DFT results

HNMe2 adsorbed on Si(111), with one CH3 on each top Si atom, coverage 0.87 × 10¹⁴ cm⁻², molecular state
functional: ωB97M-V//r²SCAN+rVV10
remark: not checked against measurements
adsorption energy (negative if bound): -0.31 eV

[In(H2O)6]^3+ + C3H10N2 <=> [In(C3H11N2)(OH)(H2O)4]^3+ + H2O (aqueous), ligand, in any protonation state: 1,3-diaminopropane
functional: LC-ωPBE-D3(BJ)/SMD//B3LYP-D4 with no outer waters
remark: the same calculation in ωB97M-V/SMD missed its lab check; the method's mean absolute error on like measurements is 8.8 log units
log K for binding at 25 °C: 16.6

single Ne atom on a pristine freestanding hexagonal SiO2 bilayer, at the TS for diffusion through the layer
functional: r²SCAN+rVV10
remark: within the noise
imaginary frequency along the path in the rigid-sheet approximation: 71 1/cm

the gas-phase reaction CH3C(CH3)C(CH3)CH3 → CH3C(CH2)C(CH3)CH3 + H
functional: PBE0-D3(BJ)
remark: not checked against measurements
reaction enthalpy ΔrH at T = 298 K: 340.9 kJ mol⁻¹
entropy of reaction at 298 K and 1 bar: 122 J/(mol K)

gas-phase dissociation Zr(MeCp)2Me(OMe) → Zr(MeCp)2Me + OCH3
functional: PBE0-D3(BJ)//ωB97X-D3(BJ)
remark: not checked against measurements
energy required to break the bond at T = 0 K: 4.14 eV

reaction Al(CH3)3* → Al(CH3)2* + CH3* on Al/Ni-terminated NiAl(110) precovered with 3.7 (Cp) per nm², slab area 1.64 × 10⁻¹⁴ cm² per cell
functional: r²SCAN+rVV10//rev-vdW-DF2
remark: the same calculation in rev-vdW-DF2 missed its lab check on clean surfaces' barriers; the barrier may be too high, as the path starts above the reactants' lowest state; the saddle has no imaginary mode on a rigid slab; the saddle is mainly another motion than the bond's breaking; it binds differently on the clean surface; the clean surface's cell may differ in width
ΔETS relative to the clean surface (gas-phase reference for both): 1.59 eV

Ti(C2H5)(CH3)Cl2* + H* → Ti(CH3)Cl2* + C2H6* on γ-TiAl(110) (Al termination)
functional: harmonic transition-state theory on r²SCAN+rVV10//rev-vdW-DF2
remark: the same calculation in rev-vdW-DF2 missed its lab check on barriers; the energy of spin polarization is rev-vdW-DF2's; a much lower path may exist; the slab's lower magnetic state isn't used
log10 of the reverse rate coefficient in s⁻¹ per surface site at 300 °C, for unit coverages of the reacting species: 1.1

P21/c monoclinic phase of Hf0.5Zr0.5O2 with Lu dopants at 6.25% of cation sites and charge-neutralizing O vacancies at 1.56% of sites, film constrained in plane to the (001) net of the polar phase, biaxially strained by +2%, own lowest-energy orientation, alloy modeled by one Hf15Zr15Lu2O63 SQS
functional: r²SCAN+rVV10
density: 7.998 g/cm3
effective polar phonon frequency: 344 1/cm